Simulation summary

Ga₆P₃AsSb₂ (P3m1, no. 156) by optB86b-vdW (remark: doubtful: it includes the strain energy of another functional's geometry) -> formation enthalpy -0.23 eV per atom
ZrAuAg₂ (I4/mmm, no. 139) by rSCAN -> formation enthalpy -0.16 eV per atom
Ta₂O₅ (Cmmm, no. 65), Cmmm symmetry prior to relaxation by BEEF-vdW -> formation enthalpy -2.87 eV per atom; vs experimental value: Ta2O5 (phase not stated): formation enthalpy -486 kcal/mol (298 K)
Pb₄CaTe₅ (I4/mmm, no. 139) by DFT (PBEsol) -> formation enthalpy -0.63 eV per atom
WVC2 (Amm2) by DFT (PBEsol) -> formation enthalpy -0.20 eV per atom
CuIn₂AsSe₂ (I4̄m2, no. 119) by PBEsol+SOC (remark: doubtful: it includes the strain energy of another functional's geometry) -> formation enthalpy -0.32 eV per atom
LaPdGa₂Si (I4mm, no. 107) by DFT-LDA -> formation enthalpy -0.81 eV per atom
Ge₃Sn (R3m, no. 160) by DFT (PBEsol) -> formation enthalpy 0.05 eV per atom
ZrRu3B (Pm-3m) by MS2 -> formation enthalpy -0.44 eV per atom
K₂CdSiO₄ (I4̄, no. 82) by DFT-LDA -> formation enthalpy -2.31 eV per atom
Si₅GeSn₄ (R3m, no. 160) by DFT (PBEsol) -> formation enthalpy 0.11 eV per atom
SnS2 (I4/mcm) by DFT-LDA -> formation enthalpy -0.32 eV per atom; vs experimental value: SnS2 (P-3m1): formation enthalpy -153.6 kJ/mol (298 K)